{"compound": "α-Zn3P2", "space_group": "P42/nmc", "system": "+0.8% biaxial strain in the (001) plane", "method": "PBE", "strain energy [meV per atom]": 0.720, "mean in-plane stress σ∥ (positive = tensile) [GPa]": 0.882}
{"compound": "rock-salt TeY", "space_group": "#225", "method": "r2SCAN", "density of states N(E) averaged over approximately EF ± 0.2 eV [states/eV per atom]": 0.569, "average vF [10⁵ m/s]": 8.016, "relative energy E_rel (reference: P6̄m2 structure) [meV per atom]": -31.19}
{"compound": "NiO₄Y₂", "space_group": "#139", "method": "PBEsol", "volume [Å3/atom]": 11.9}
{"compound": "Al₃AsGaP₃", "space_group": "#160", "system": "ε_[0001] = +1.2%, uniaxial", "method": "MACE-MPA-0 (machine-learned potential)", "strain energy [meV per atom]": 1.391, "σ_uniaxial (tensile > 0) [GPa]": 1.732}